First-principles data

- Si on C's site near the interface of nitrided SiO2 on the polar faces of 4H-SiC, 0.7 Å into the 4H-SiC from interface 1, the Si face, (0001), of 4H-SiC against nitrided SiO2, at a site bonded to 4 Si: r²SCAN (remark: one site in one model; one charge is only metastable; includes a wider rearrangement of the stack; its rebonding leaves an atom further out short of a bond; the same calculation in HSE06 missed its lab check) transition level above valence band of 4H-SiC (+3/+2) -1.11 eV